Calculated properties

With r2SCAN+rVV10, we obtain for Ge6Y5 (Cmmm, orthorhombic) a net spin moment of 0.00 μ_B/atom.

With HSE06, we obtain for HfPS (C2/m, monoclinic) a net spin moment of 0.00 μ_B/atom.

With r2SCAN+U, we obtain for O8TlV4 (Cm, monoclinic) a net spin moment of 0.38 μ_B/atom.

With r2SCAN, we obtain for N6WZr3 (Ia-3, cubic) a net spin moment of 0.00 μ_B/atom.